KCuF4 in Cmc21 | r2SCAN+rVV10 | E_form: -2.22 eV per atom